{"formula": "AcCd2BiO6", "sg": "R3", "case": "-2.4% biaxial strain in the (0001) plane", "xc": "hybrid DFT (HSE06)", "strain normal to the (0001) plane [%]": 2.840}
{"formula": "monoclinic PbGe2S3", "sg": "P21/m", "case": "constrained to the PbGe2Se3 lattice", "xc": "DFT (r2SCAN)", "remark": "doubtful: it relaxed to a cell whose proportions differ from the given one's by over 8%", "calculated smallest direct gap [eV]": 0.687}